Computed values

LAK on r2SCAN geometries gives an O atom (bonded to 1 In and 2 Zn; to 1 In and 3 Zn without the defect; 1.72 Å from the defect) at interstitial H (charge -1; as a hydroxyl; nearest metals Zn at 2.4 Å, Zn at 2.4 Å, Zn at 2.5 Å, In at 2.8 Å and In at 2.9 Å) in amorphous In-Ga-Zn oxide (In:Ga:Zn = 3:1:2) (remark: such values missed their lab check; a learned potential made the glass; metals trap two of the electrons, and in HSE06 such forms are almost never as stable as charge +1) a quadrupole coupling C_Q of ¹⁷O of 3.22 MHz.
r²SCAN predicts that an O atom (of a hydroxyl; neighbours Zn at 2.01 Å (which has 4 O), Zn at 2.06 Å (4 O), In at 2.34 Å (6 O); H at 0.968 Å; 0.97 Å from the defect) at interstitial H (charge -1; as a hydroxyl; nearest metals Zn at 2.6 Å, Zn at 2.7 Å, Zn at 2.8 Å, In at 2.9 Å and In at 3.3 Å) in InGaZnO$_{4}$ quenched into the amorphous state at 270 K ps⁻¹ (remark: such values missed their lab check; a learned potential made the glass; metals trap two of the electrons, and in HSE06 such forms are almost never as stable as charge +1; includes a lasting rearrangement of the glass) has a quadrupole coupling C_Q of ¹⁷O of -6.64 MHz and a field-gradient asymmetry η of 0.50.
HSE06 on r2SCAN geometries predicts that an O atom (bonded to 3 Ga; 2.93 Å from the defect) at interstitial H (charge +1; as a hydroxyl; nearest metals Ga at 2.4 Å, Ga at 2.5 Å, Ga at 2.7 Å, Ga at 3.1 Å and Ga at 3.3 Å) in amorphous Ga2O3 (remark: such values missed their lab check; a learned potential made the glass; includes a lasting rearrangement of the glass) has a quadrupole coupling C_Q of ¹⁷O of 6.04 MHz.
LAK on r2SCAN geometries gives an O atom (bonded to 2 Ga and 1 Zn; to 3 Ga without the defect; 3.20 Å from the defect) at an O vacancy holding one H (charge -1; as H on metal; the missing O was bonded to 1 In, 2 Ga and 1 Zn; nearest metals Zn at 1.5 Å, Ga at 1.8 Å, Ga at 2.1 Å, Zn at 2.6 Å and In at 3.6 Å) in amorphous In-Ga-Zn oxide (In:Ga:Zn = 2:3:1) (remark: such values missed their lab check; a learned potential made the glass; metals trap two of the electrons, and in HSE06 such forms are almost never as stable as charge +1; the sign means little, as η is near 1) a quadrupole coupling C_Q of ¹⁷O of 4.34 MHz.